Calculated properties

LDA on r2SCAN geometries run on cadmium telluride [F-43m], 1/2[1-10](111) slip, on the shuffle plane, 3% out-of-plane compression, constant-stress work term included (remark: not checked against measurements) finished: unstable stacking fault energy (also relaxed sideways) = 342 mJ/m²
r2SCAN run on cobalt disilicide [Fm-3m], shear displacement by [100] across the (001) plane, cut between adjacent atomic planes with a spacing of 1.33 Å (remark: not checked against measurements) finished: unstable stacking fault energy (also relaxed sideways) = 2030 mJ/m², fraction of the slip at the energy's maximum (also relaxed sideways) = 0.25
HSE06 on r2SCAN geometries run on BN [P63mc], slip by 1/3[-12-10] on (10-10), between atomic planes 1.47 Å apart (remark: not checked against measurements) finished: unstable stacking fault energy (relaxed only along the normal) = 6114 mJ/m²
PBEsol on r2SCAN geometries run on CuAu [P4/mmm], 1/2[10-1](111) slip (remark: not checked against measurements) finished: unstable stacking fault energy (also relaxed sideways) = 223 mJ/m²